PBE run on Ruddlesden-Popper barium orthoplumbate, (001) surface plane, 6.7-Å-thick slab finished: computed smallest direct gap = 1.667 eV
r2SCAN run on In2AlAs3 (space group I-4m2), neutral indium vacancy (V_In), 30 atoms/cell finished: computed widest gap near the Fermi level = 0.804 eV, computed gap between filled and empty levels = 0.000 eV